First-principles data

HSE run on α-quartz SiO2, Al_Si-Al_Si, most favourable atomic arrangement for each defect charge (remark: the supercell may bias an open shell's anisotropy; not checked against measurements) finished: change in formation energy per unit tensile biaxial strain in the (001) plane for charge state +1 with the Fermi level at the valence band maximum = -133 meV/%, minimum ∂E_form/∂ε over orientations, uniaxial tension along [100] with lateral relaxation, charge state +1, Fermi level at Ev = -85 meV/%, formation energy change per unit tensile strain under [100] uniaxial stress, highest value over orientations, q = +1, EF at the valence band maximum = -25 meV/%